## MoOCl4 adsorbed on Si-terminated Mo3Si(110)
rev-vdW-DF2 results
longest Mo–Cl bond in the adsorbed species: 2.64 Å
adsorbate Mo–O bond length: 2.11 Å